{"compound": "Li7TaO6", "space_group": "R3", "system": "-1.2% biaxial strain parallel to (0001)", "method": "r²SCAN+rVV10+SOC", "E_strained − E_unstrained [meV/atom]": 1.621, "⟨σ∥⟩ (tension positive) [GPa]": -2.433}
{"compound": "zinc silicon nitride (ZnSiN2)", "space_group": "P3m1", "system": "-0.75% axial strain in the [11-20] direction", "method": "r2SCAN", "E_strained − E_unstrained [meV/atom]": 0.569, "stress along the uniaxial loading direction (positive for tension) [GPa]": -2.171}
{"compound": "In3NAsSb", "space_group": "P3m1", "system": "uniaxially strained by +1% along [1-100], zero transverse strain", "method": "MACE-MPA-0 (machine-learned potential)", "E_strained − E_unstrained [meV/atom]": 0.556, "stress along the uniaxial loading direction (positive for tension) [GPa]": 0.660}
{"compound": "YGaAl2N4", "space_group": "Pmm2", "system": "+3.6% uniaxial strain along [010]", "method": "MACE-MPA-0+D3(BJ) (machine-learned potential)", "E_strained − E_unstrained [meV/atom]": 5.327, "stress along the uniaxial loading direction (positive for tension) [GPa]": 3.502}
{"compound": "GaAl3As4", "space_group": "P-43m", "system": "+1.5% biaxial strain in the (001) plane", "method": "r2SCAN", "E_strained − E_unstrained [meV/atom]": 3.675, "⟨σ∥⟩ (tension positive) [GPa]": 1.711}
{"compound": "wurtzite CdO", "space_group": "P63mc", "system": "+2% uniaxial strain along [1-100]", "method": "vdW-DF", "E_strained − E_unstrained [meV/atom]": 1.083, "stress along the uniaxial loading direction (positive for tension) [GPa]": 1.084}
{"compound": "open-framework Si (Si24)", "space_group": "Cmcm", "system": "-1% biaxial strain in the (010) plane", "method": "SevenNet-0 (machine-learned potential)", "E_strained − E_unstrained [meV/atom]": 1.563, "⟨σ∥⟩ (tension positive) [GPa]": -1.129}
{"compound": "wakefieldite (yttrium orthovanadate)", "system": "uniaxially strained by +1.5% along [001], zero transverse strain", "method": "PET-OMAD-S (machine-learned potential)", "E_strained − E_unstrained [meV/atom]": 2.715, "stress along the uniaxial loading direction (positive for tension) [GPa]": 4.298}
{"compound": "tellurium disulfide (TeS2)", "space_group": "C2", "system": "+2.25% shear, axes [001] and [010]", "method": "r²SCAN+D3(BJ)", "remark": "doubtful: it relaxed to a cell whose proportions differ from the given one's by over 8%", "E_strained − E_unstrained [meV/atom]": 0.986, "shear stress [GPa]": 0.516}
{"compound": "InAl3SbAs3", "space_group": "P3m1", "system": "-1.5% biaxial strain parallel to (10-10)", "method": "PET-OMat-S (machine-learned potential)", "E_strained − E_unstrained [meV/atom]": 4.326, "⟨σ∥⟩ (tension positive) [GPa]": -1.752}
{"compound": "ZrS2Br2", "space_group": "C2/m", "system": "+1% biaxial strain parallel to (001)", "method": "LDA", "E_strained − E_unstrained [meV/atom]": 1.356, "⟨σ∥⟩ (tension positive) [GPa]": 0.880}
{"compound": "rhombohedral LaCuO3", "system": "-1.5% biaxial strain parallel to (10-10)", "method": "PET-OMAD-S (machine-learned potential)", "E_strained − E_unstrained [meV/atom]": 1.320, "⟨σ∥⟩ (tension positive) [GPa]": -0.902}
{"compound": "GeSi5N8", "space_group": "F-43m", "system": "-1.6% uniaxial strain along [111]", "method": "r2SCAN", "E_strained − E_unstrained [meV/atom]": 5.129, "stress along the uniaxial loading direction (positive for tension) [GPa]": -12.16}
{"compound": "MgScNO", "space_group": "P4/mmm", "system": "-1.2% axial strain in the [001] direction", "method": "LDA", "E_strained − E_unstrained [meV/atom]": 1.700, "stress along the uniaxial loading direction (positive for tension) [GPa]": -4.378}
{"compound": "Rb2In2PbSn", "space_group": "P4mm", "system": "+5.4% shear, axes [001] and [110]", "method": "PBEsol", "E_strained − E_unstrained [meV/atom]": 2.282, "shear stress [GPa]": 0.392}
{"compound": "scandium tantalate (ScTaO4)", "space_group": "I-4m2", "system": "-2.25% axial strain in the [001] direction", "method": "OFR2", "E_strained − E_unstrained [meV/atom]": 2.957, "stress along the uniaxial loading direction (positive for tension) [GPa]": -3.006}
{"compound": "Sn3Si4C3", "space_group": "R3m", "system": "+2% biaxial strain parallel to (0001)", "method": "PET-OMat-S (machine-learned potential)", "E_strained − E_unstrained [meV/atom]": 6.239, "⟨σ∥⟩ (tension positive) [GPa]": 2.720}
{"compound": "h-BN", "space_group": "P63/mmc", "system": "+3.6% shear strain between [11-20] and [0001]", "method": "rVV10", "E_strained − E_unstrained [meV/atom]": 0.196, "shear stress [GPa]": 0.173}
{"compound": "InAlP2", "space_group": "P-4m2", "system": "+1% biaxial strain in the (001) plane", "method": "PET-OMat-S+D3(BJ) (machine-learned potential)", "E_strained − E_unstrained [meV/atom]": 1.429, "⟨σ∥⟩ (tension positive) [GPa]": 1.013}
{"compound": "ScInN2", "space_group": "R3m", "system": "-1.5% biaxial strain in the (0001) plane", "method": "PET-MAD-S 1.6+D3(BJ) (machine-learned potential)", "E_strained − E_unstrained [meV/atom]": 5.716, "⟨σ∥⟩ (tension positive) [GPa]": -4.213}
{"compound": "Ba2CuO3", "space_group": "Immm", "system": "-1% uniaxial strain along [001]", "method": "PET-MAD-S 1.6 (machine-learned potential)", "E_strained − E_unstrained [meV/atom]": 0.587, "stress along the uniaxial loading direction (positive for tension) [GPa]": -1.121}
{"compound": "nine-layer rhombohedral barium ruthenate", "system": "-1.2% axial strain in the [11-20] direction", "method": "HSE06", "E_strained − E_unstrained [meV/atom]": 0.907, "stress along the uniaxial loading direction (positive for tension) [GPa]": -1.760}
{"compound": "In5As4Sb", "space_group": "I-4", "system": "+3.6% shear, axes [001] and [110]", "method": "PBEsol", "E_strained − E_unstrained [meV/atom]": 3.835, "shear stress [GPa]": 1.183}
{"compound": "Sc2InGaO6", "space_group": "P-3m1", "system": "uniaxially strained by -3% along [0001], zero transverse strain", "method": "SG4", "E_strained − E_unstrained [meV/atom]": 9.829, "stress along the uniaxial loading direction (positive for tension) [GPa]": -8.333}
{"compound": "Ga3In2Bi5", "space_group": "I-4m2", "system": "+2.4% biaxial strain parallel to (100)", "method": "PET-OMat-S (machine-learned potential)", "E_strained − E_unstrained [meV/atom]": 7.535, "⟨σ∥⟩ (tension positive) [GPa]": 1.371}
{"compound": "Co2MnNiB2", "space_group": "Fmm2", "system": "+1.5% shear, axes [001] and [100]", "method": "MACE-MPA-0 (machine-learned potential)", "E_strained − E_unstrained [meV/atom]": 0.647, "shear stress [GPa]": 1.558}
{"compound": "In5P3AsSb", "space_group": "Cm", "system": "+2.25% biaxial strain in the (001) plane", "method": "PBEsol", "E_strained − E_unstrained [meV/atom]": 7.873, "⟨σ∥⟩ (tension positive) [GPa]": 1.993}
{"compound": "Si3Ge7", "space_group": "R3m", "system": "+1% biaxial strain in the (0001) plane", "method": "GAM", "E_strained − E_unstrained [meV/atom]": 1.900, "⟨σ∥⟩ (tension positive) [GPa]": 1.605}
{"compound": "Li2O", "space_group": "Pnma", "system": "+1.6% uniaxial strain along [100]", "method": "PET-OMAD-S (machine-learned potential)", "E_strained − E_unstrained [meV/atom]": 1.014, "stress along the uniaxial loading direction (positive for tension) [GPa]": 2.661}
{"compound": "Ca3SiO", "space_group": "Imma", "system": "-3.6% axial strain in the [010] direction", "method": "PET-MAD-S 1.6 (machine-learned potential)", "E_strained − E_unstrained [meV/atom]": 11.34, "stress along the uniaxial loading direction (positive for tension) [GPa]": -4.877}
{"compound": "AgPS", "space_group": "Pnma", "system": "+2.4% biaxial strain parallel to (001)", "method": "r2SCAN", "E_strained − E_unstrained [meV/atom]": 5.848, "⟨σ∥⟩ (tension positive) [GPa]": 1.806}
{"compound": "LiCaRuGa3", "space_group": "R3m", "system": "(0001) plane strained biaxially by +1.5%, remaining dimensions unchanged", "method": "PET-OMAD-S (machine-learned potential)", "E_strained − E_unstrained [meV/atom]": 3.922, "⟨σ∥⟩ (tension positive) [GPa]": 2.374}